Calculated properties

Within LDA, the point defect Nᵢ⁰ in tetragonal BiPd₁₄Zr (P4/mmm) (calculated in a cell of 32 atoms) is found to have an average DOS within approximately ±0.4 eV of the Fermi level of 0.955 states/eV per atom. trigonal VSiC₂ (P3m1) was studied in r2SCAN+D3(BJ), where its average DOS within approximately ±0.4 eV of the Fermi level equals 0.354 states/eV per atom. The point defect Bᵢ⁰ in cubic AuIrV₆ (Pm3̄) (calculated in a cell of 32 atoms) was studied in MS0, where its average DOS within approximately ±0.4 eV of the Fermi level equals 0.943 states/eV per atom. La substituting for Sr in BaSr4Ca4 (I4/mmm) (1 in 12) was studied in r²SCAN, where its average DOS within approximately ±0.4 eV of the Fermi level equals 1.286 states/eV per atom. Within HISS, a neutral Te-on-Sc antisite in ScTe (P4/nmm) (32-atom cell) is found to have an average DOS within approximately ±0.4 eV of the Fermi level of 0.467 states/eV per atom. Within PBEsol, La3MoW2N6 (C2/m) (remark: doubtful: it relaxed to a cell whose proportions differ from the given one's by over 8%) is found to have an average DOS within approximately ±0.4 eV of the Fermi level of 0.335 states/eV per atom, a VRH shear modulus G of 126.2 GPa, a VRH-averaged elastic modulus E of 312.9 GPa, a max. Γ phonon freq. (computed cell) of 773.0 cm-1, an enthalpy of mixing ΔH_mix from the P4/mmm end members LaMoN₂ and LaWN₂ of -3.142 meV/atom and a νH of 0.240. The point defect Sn_In (site 2 of 2) in trigonal In₃La₉O₂ (P3̄m1) (site fraction 1/6) was studied in PBEsol, where its average DOS within approximately ±0.4 eV of the Fermi level equals 1.018 states/eV per atom. The point defect Hg_Ga in GaCr₂C MAX phase (site fraction 1/8) was studied in LDA, where its average DOS within approximately ±0.4 eV of the Fermi level equals 1.036 states/eV per atom, its total spin moment per cell equals 0.014 Bohr magnetons and its maximum spin magnetic moment on a single atom equals 0.037 Bohr magnetons. The point defect W_Mo in orthorhombic MoTi₃Si₄ (Pmmm) (site fraction 1/4) was studied in HSE06, where its average DOS within approximately ±0.4 eV of the Fermi level equals 0.400 states/eV per atom. Within r²SCAN, the point defect Pt_In in tetragonal BiIn (P4/nmm) (site fraction 1/16) (remark: doubtful: it relaxed to a cell whose proportions differ from the given one's by over 8%) is found to have an average DOS within approximately ±0.4 eV of the Fermi level of 0.342 states/eV per atom. The point defect V_Cu⁰ (site 3 of 5) in monoclinic Cu₇Ni (P2/m) (calculated in a cell of 32 atoms) was studied in r²SCAN, where its average DOS within approximately ±0.4 eV of the Fermi level equals 0.456 states/eV per atom. Within HSE06, orthorhombic VTi₂Si₂Ge (Cmmm) is found to have an average DOS within approximately ±0.4 eV of the Fermi level of 0.441 states/eV per atom. The point defect Au_Ir (10-fold site) in hexagonal SnIrZr (P6̄2c) (site fraction 1/12) was studied in r2SCAN+rVV10, where its average DOS within approximately ±0.4 eV of the Fermi level equals 0.303 states/eV per atom. Within BLYP, the point defect Pb_Pt in face-centered cubic Pt (site fraction 1/27) is found to have an average DOS within approximately ±0.4 eV of the Fermi level of 1.369 states/eV per atom. Within vdW-DF3-opt1, the point defect Ga_Ge in trigonal Ti₅Ge₃ (P3̄1m) (site fraction 1/18) is found to have an average DOS within approximately ±0.4 eV of the Fermi level of 0.771 states/eV per atom. Within PBEsol, the point defect Ge_Sb in rhombohedral ordered ScAs₀.₅Sb₀.₅ (R3̄m) (site fraction 1/7) is found to have an average DOS within approximately ±0.4 eV of the Fermi level of 0.270 states/eV per atom. The point defect Li_Zn in orthorhombic SnZnMg (Cmc2₁) (site fraction 1/8) was studied in HISS, where its average DOS within approximately ±0.4 eV of the Fermi level equals 0.173 states/eV per atom. Within r²SCAN, HfZr3N2 (Amm2) is found to have an average DOS within approximately ±0.4 eV of the Fermi level of 0.440 states/eV per atom. The point defect Bᵢ⁰ in cubic Y₆CaSe₈ (Fm3̄m) (calculated in a cell of 60 atoms) was studied in HISS (remark: doubtful), where its average DOS within approximately ±0.4 eV of the Fermi level equals 0.284 states/eV per atom. orthorhombic Sn₄PtIrSr₂ (Amm2) was studied in r2SCAN+SOC, where its average DOS within approximately ±0.4 eV of the Fermi level equals 0.378 states/eV per atom. Within vdW-DF3-opt1, the point defect La_V in A15 V₃Ge (Pm3̄n) (site fraction 1/24) is found to have an average DOS within approximately ±0.4 eV of the Fermi level of 1.137 states/eV per atom. Within PBEsol, Cd substituting for Pd in BaPdSnSi2 (I4mm) (1 in 5) is found to have an average DOS within approximately ±0.4 eV of the Fermi level of 0.314 states/eV per atom. Within LDA, a neutral H interstitial in Pt2B (Fddd) (24-atom cell) is found to have an average DOS within approximately ±0.4 eV of the Fermi level of 0.272 states/eV per atom. A neutral Zn vacancy in Rh3Zn (I4/mmm) (32-atom cell) was studied in r2SCAN+D3(BJ)-ATM, where its average DOS within approximately ±0.4 eV of the Fermi level equals 0.888 states/eV per atom.